Calculations on Mg5RhAg [P4/mmm] with LDA (VWN) yield a density of states within about 0.4 eV of the Fermi level of 0.409 states/eV per atom.
Calculations on F incorporated on the O sublattice in CaRh<sub>3</sub>O<sub>4</sub> [No. 223] (1 in every 16 substituted) with SevenNet-0 (machine-learned potential) yield a substitution energy of -0.29 eV.